Computed values

- CuBSeS (No. 9): HSE06 lattice thermal conductivity along a at 300 K by the Boltzmann equation in HSE06 7.22 W/(m K), lattice thermal conductivity along b at 300 K by the Boltzmann equation in HSE06 6.41 W/(m K), lattice thermal conductivity along c at 300 K by the Boltzmann equation in HSE06 7.88 W/(m K), free path beyond which half of the heat is carried at 300 K by the Boltzmann equation in HSE06 143.4 nm, mean lattice thermal conductivity with one isotope of each element at 300 K by the Boltzmann equation in HSE06 7.32 W/(m K), share of the heat-carrying phonons' scattering that is by four-phonon collisions at 300 K by the Boltzmann equation in HSE06 6.3 %